With r2SCAN+rVV10, we obtain for a Cl atom (bonded to Ti of the surface; one of 3 alike) of reacted PCl3 (split into P (on Si and Ti) and 3 × Cl (on Ti)) on bare C54-phase TiSi2(001) (coverage 0.64 per nm²) (remark: the thin slab distorts; the surface is metastable, as it has a lower form; other products may be lower) an adsorbate–substrate bond distance d(Cl–Ti) of 2.33 Å and a height h above the top non-H atom of the adsorbate-free slab of 2.2 Å.